Simulation summary

Ni$_{7}$W [#187] by r2SCAN -> bulk elastic modulus 249 GPa
Fe$_{2}$NbZr$_{3}$ [#123], in the Ti$_{3}$NbFe$_{2}$ lattice by PBEsol -> bulk elastic modulus 294 GPa
TiSSe$_{4}$O$_{12}$ [#2] by MACE-MPA-0 (machine-learned potential) -> bulk elastic modulus 36 GPa
V4Mn5 [I4/mmm] by PET-OMat-S (machine-learned potential) -> bulk elastic modulus 199 GPa